Simulation summary

formula & system & functional & remark & surface energy (mean of both faces, relative to the crystal and free HF at 0 K) [J/m²] & energy relative to the bulk wurtzite (P63mc) phase and free HF at 0 K [meV per cation] \\
\hline
(0001) slab in vacuum with 6 cation layers cleaved from bulk wurtzite ZnO (space group P6_3mc) & 2×2 slab model with a 36 Å² cross section, F⁻/H⁺ added to the positive/negative side, 2 per side & PBEsol on r2SCAN+rVV10 geometries & not checked against measurements & 0.33 & 61.1 \\